Calculated properties

We ran HSEsol on CdCo2F6 [P-31m] and found that its net magnetic moment is 0.67 μB/atom.

When LaNiO6I [P312] is calculated with LDA, the net magnetic moment is 0.22 μB/atom.

When the (11-20) surface of BaIrSbO6 [P312] (5.3 Å film) is calculated with BLYP, the net magnetic moment is 0.00 μB/atom.

When Ti3In [Fm-3m] is calculated with HISS, the net magnetic moment is 0.56 μB/atom.

We ran mBEEF on the (110) facet of NbRu2Fe [P4/mmm] (6.6 Å thin film) and found that its net magnetic moment is 0.94 μB/atom.

We ran HSE06 on MnCo4Pd [P2/m] and found that its net magnetic moment is 2.02 μB/atom.

When the (110) facet of Mg3Sc4Rh [P4/mmm] (4.6 Å thin film) is calculated with PBEsol (remark: doubtful), the net magnetic moment is 0.00 μB/atom.

We ran HSE12s on PbMn2O6 [P-31m] (remark: not the ground state) and found that its net magnetic moment is 0.67 μB/atom.

When NpI3 [Cmcm] is calculated with rVV10, the net magnetic moment is 1.00 μB/atom.

We ran r2SCAN on the (311) facet of L12 TiCo3 [Pm-3m] (4.3 Å thin film) (remark: doubtful) and found that its net magnetic moment is 0.82 μB/atom.

When the (110) facet of TaRu2Fe [Fm-3m] (4.3 Å thin film) is calculated with LDA, the net magnetic moment is 0.90 μB/atom.

When the (100) facet of CaIrFeGe2 [I-4m2] (8.1 Å thin film) is calculated with HSE06, the net magnetic moment is 0.53 μB/atom.

We ran HSE06 on a film, in (11-20) orientation, of RbMgCrBr6 (~10 Å thick) and found that its net magnetic moment is 0.33 μB/atom.

We ran LDA on the (110) facet of MoFe2Pt3 [P4/mmm] (7.6 Å thin film) and found that its net magnetic moment is 1.09 μB/atom.

We ran LDA+U on potassium trifluoromanganate (KMnF3) [P21/m] (remark: not the ground state) and found that its net magnetic moment is 1.00 μB/atom.

We ran PBEsol on the (001) facet of Ti6Co5Cu [Immm] (6.3 Å thin film) and found that its net magnetic moment is 0.00 μB/atom.